An In atom (bonded to 5 O; 3.72 Å from the defect) at an O vacancy holding one H (charge -1; as H on metal; the missing O was bonded to 1 Ga and 3 Zn; nearest metals Zn at 1.8 Å, Zn at 1.9 Å, Zn at 2.0 Å, Ga at 3.0 Å and In at 3.3 Å) in amorphous InGaZnO4 was studied in r²SCAN (remark: not checked against measurements; a learned potential made the glass; it may ionize in a larger cell; metals trap two of the electrons, and in HSE06 such forms are almost never as stable as charge +1; without the cell's charged background, about 0.2 eV higher per unit of positive charge; with the core hole its sign may differ), where its In 1s BE shift (initial state only) vs. mean In BE of the defect-free film equals 0.29 eV and its initial-state indium 1s core-electron binding energy minus that of the same atom without the defect equals -0.02 eV.